We ran r²SCAN with HSE06 band edges on H_i in niningerite (magnesium sulphide) and found that its number of unpaired electrons in the +1 charge state is 0.00, its number of unpaired electrons in the 0 charge state is 1 and its number of unpaired electrons in the -1 charge state is 0.00.

We ran r²SCAN with HSE06 band edges on Vac_Ge in tetragonal Ag2BeGeS4 (I-4) (remark: further charges may be stable) and found that its number of unpaired electrons in the +2 charge state is 0.00, its number of unpaired electrons in the 0 charge state is 0.00, its number of unpaired electrons in the -1 charge state is 1, its number of unpaired electrons in the -2 charge state is 0.00 and its number of unpaired electrons in the -4 charge state is 0.00.

When Vac_Hf in monoclinic Cu2HfTe2Se (C2/m) is calculated with r²SCAN with HSE06 band edges (remark: further charges may be stable), the number of unpaired electrons in the 0 charge state is 0.00, the number of unpaired electrons in the -2 charge state is 2 and the number of unpaired electrons in the -3 charge state is 1.

When O_F in monoclinic Ca5(BO3)3F (Cm) is calculated with r²SCAN with HSE06 band edges (remark: further charges may be stable), the number of unpaired electrons in the 0 charge state is 1 and the number of unpaired electrons in the -1 charge state is 0.00.